Calculated properties

compound	symmetry	functional	result
LaPtCuIn5	Imm2	r2SCAN	La 5d contribution to N(E_F) in states per eV per La atom 0.57; La 4f contribution to N(E_F) in states per eV per La atom 0.13; Pt 5d contribution to N(E_F) in states per eV per Pt atom 0.17; Cu 3d contribution to N(E_F) in states per eV per Cu atom 0.083; In 5s contribution to N(E_F) in states per eV per In atom 0.063; In 5p contribution to N(E_F) in states per eV per In atom 0.24
K₂NiO₂	#139	r2SCAN+U	elastic stiffness C11 47.0 GPa; elastic stiffness C12 22.7 GPa; elastic stiffness C13 22.2 GPa; elastic stiffness C33 90.0 GPa; elastic stiffness C44 11.9 GPa; elastic stiffness C66 25.0 GPa
Ti6GeSi2	P-62m	r2SCAN	CIELAB lightness L* 74; color coordinate a* 10; b* value 2; CIELAB chroma 11
C₉H₅N	#2	r2SCAN+rVV10	NN C–H separation 1.08 Å; d_NN(C–C) 1.21 Å; NN C–N separation 1.34 Å